First-principles data

- CaLa3Ag4 in P4/mmm: DFT (r2SCAN) CIELAB lightness L* 77, CIELAB a* -2, CIELAB b* 7, metric chroma C*ab 7
- CoTaTe2 in #14: r2SCAN+rVV10 DOS at the Fermi level (SOC included) 0.21 per eV per atom
- LaSn3S6 in #11: hybrid DFT (HSE06) theoretical E_gap with SO coupling 0.00 eV
- La3Pd2Cu9 in #71: DFT (r2SCAN) number of electrons in occupied 3d states per Cu atom 9.7, band center ε_3d − EF of occupied Cu states -3.00 eV